| compound | symmetry | case | method | remark | result |
|---|---|---|---|---|---|
| Tl2O2ClBr | Pmm2 | - | PBEsol+D3 | - | average electron effective mass 0.23 m_e |
| Mg₁₂In₃Ga | P4/mmm, No. 123 | neutral point defect In_Mg (site 3 of 5), 32-atom cell, from the pure elements | HSE | doubtful: it includes the strain energy of another functional's geometry | formation energy E_f -0.04 eV |
| Sr2Pt3AuAs4 | P-4m2 | neutral Sr-on-Au antisite, 40-atom cell, from the pure elements | optB86b-vdW | doubtful: it includes the strain energy of another functional's geometry | formation energy E_f -0.33 eV |
| Cs₂NbClI₅ | I4mm, No. 107 | point defect Br_Cl, 1 in 4 | HSE | - | average DOS within approximately ±0.4 eV of the Fermi level 0.345 states/eV per atom |
| Fe₅Sn (10-10) | P-3m1, No. 164 | 3.5 Å film | r²SCAN | doubtful | spin polarisation in the vicinity of the Fermi level -46.01 % |
| Sc₂Hf₂Ir₃ | R-3m, No. 166 | point defect Pd_Ir (11-fold site), 1 in 21 | TM | - | average DOS within approximately ±0.4 eV of the Fermi level 0.388 states/eV per atom |
| MgCd₃Zn₂S₆ | - | (10-10)-oriented slab, about 12 Å thick ({11-20} on the underlying hexagonal axes) | HSEsol | - | calculated band-gap energy 3.13 eV |
| CdHgS₂ | R3m, No. 160 | - | r²SCAN | - | a 4.184 angstrom; unit cell dimension c 20.44 angstrom |
| TiTaSn | I4/mmm, No. 139 | - | PET-OMAD-S (machine-learned potential) | - | elastic stiffness c44 25.02 GPa; Hill-averaged Poisson ratio 0.376 |
| SrTcO₃ | C2/m, No. 12 | - | MACE-MPA-0 (machine-learned potential) | - | G_H 34.57 GPa; aggregate Young's modulus Y (VRH) 89.78 GPa; Hill-averaged Poisson ratio 0.299; longitudinal wave speed c_L in a polycrystal 4.950 km/s; polycrystalline transverse sound velocity 2.652 km/s; elastic Debye temperature θ_D 351.6 K |
| UB₂O₆ | C2/c, No. 15 | ultrathin sheet, 1 layer | r²SCAN+D3(BJ) | - | valence band maximum below the vacuum level 8.25 eV |
| Ba2Ta2O7 | Cmcm | neutral Ba vacancy (6-fold site), 44-atom cell, from the pure elements | GGA-PBEsol | - | formation energy E_f 10.29 eV |